DFT results

- orthorhombic BaAg2InSn (space group Imm2, No. 44): HSEsol DOS within ~0.2 eV of E_F 0.360 states/eV per atom
- cubic Ta3Cu (space group Pm-3n, No. 223): DFT-PBEsol DOS within ~0.2 eV of E_F 1.321 states/eV per atom
- orthorhombic TaSi2CGe2 (space group Imm2, No. 44): BEEF-vdW DOS within ~0.2 eV of E_F 0.328 states/eV per atom
- tetragonal CoAg7 (space group I4/mmm, No. 139), with the lattice vectors of CoPd7: DFT-r2SCAN DOS within ~0.2 eV of E_F 0.285 states/eV per atom, spin polarization around the Fermi energy -11.91 %, largest atomic spin magnetic moment 1.940 μB
- Ti4RhAu (space group P4/mmm): r2SCAN+SOC DOS within ~0.2 eV of E_F 0.516 states/eV per atom
- orthorhombic NbZrTi2N4 (space group Pmm2, No. 25): HSE12+SOC DOS within ~0.2 eV of E_F 0.318 states/eV per atom
- hexagonal Sc2WB6 (space group P6/mmm, No. 191): DFT-HSE06 DOS within ~0.2 eV of E_F 0.085 states/eV per atom
- hexagonal MoSiC2 (space group P6_3mc, No. 186): DFT-PBEsol DOS within ~0.2 eV of E_F 0.350 states/eV per atom, modulus of rigidity (Hill average) 103.0 GPa, Young's modulus (Voigt–Reuss–Hill average) 268.0 GPa, stiffness matrix element C11 379.6 GPa, stiffness matrix element C12 153.7 GPa, stiffness matrix element C13 124.6 GPa
- trigonal Mg6Pd2Ga (space group P-3m1, No. 164): TM DOS within ~0.2 eV of E_F 0.286 states/eV per atom
- tetragonal TaRu2Cu (space group I-4m2, No. 119), with the lattice vectors of TaRu2Pt: r2SCAN-L DOS within ~0.2 eV of E_F 0.936 states/eV per atom, mean magnitude of the group velocity on the Fermi surface 2.687 10⁵ m/s, spin polarization around the Fermi energy 20.66 %, largest atomic spin magnetic moment 0.730 μB
- tetragonal Co3Cu (space group I4/mmm, No. 139): r2SCAN+SOC DOS within ~0.2 eV of E_F 0.875 states/eV per atom, largest atomic spin magnetic moment 1.973 μB, maximum on-site orbital magnetic moment (absolute value) 0.082 μB
- Au5Pt (space group P4/mmm): HSEsol DOS within ~0.2 eV of E_F 0.267 states/eV per atom